Calculated properties

r2SCAN+rVV10 run on amorphous SiO2 with 4.1 OH per nm², gain peak (mostly the symmetric C-H stretch of CH3 bonded to N) in the infrared difference spectrum (after less before, reacting groups only, field normal to the surface, 20 cm-1 line width) of the step O-H* + Hf(NEtMe)4 → O-Hf(NEtMe)3* + HNEtMe, 1.5 nm² cell (remark: such values missed their lab check in r2SCAN+rVV10; one small patch, and a learned potential made the glass; the product may have lower forms) finished: harmonic frequency ω = 2953 cm-1
r2SCAN+rVV10 run on (2×1) phase of Cl-covered Si(001), band of the Si-Cl stretch of Cl bonded to Si (mixed with the Si-Si stretch of Si bonded to three Cl and Si; one mode per cell) at the reacting site after the step SiCl2(g) + Cl* → SiCl3* (at a surface Si atom), simulation cell of 2.4 nm² (remark: the product may have lower forms) finished: harmonic frequency ω = 535 cm-1